EV93 predicts that the Zn$_\text{Ga}$ defect in Al$_4$GaAs$_2$Sb$_3$ (R3m) (25% Zn doping) (remark: doubtful: the moment doesn't fit the electron count, so bands are partly filled on this k-mesh) has a M$_{tot}$ per cell of 0.566 μB and a highest spin moment of any atom of 0.051 μB. GGA-PBEsol predicts that the Eu$_\text{La}$ defect in double perovskite La$_2$MgGeO$_6$ (on 1 of 6 sublattice sites) has a M$_{tot}$ per cell of 6 μB and a highest spin moment of any atom of 6.109 μB.